Simulation summary

| Formula | Theory | Remark | Migration energy of the Be interstitial or interstitialcy along [001] [eV] | Migration energy of the Be interstitial or interstitialcy along [1-20] [eV] |
|---|---|---|---|---|
| Be diffusion along the Σ5 (210)[001] symmetric tilt grain boundary in fcc Rh | RPBE | the same calculation in r2SCAN missed its lab check | 1.59 | 2.16 |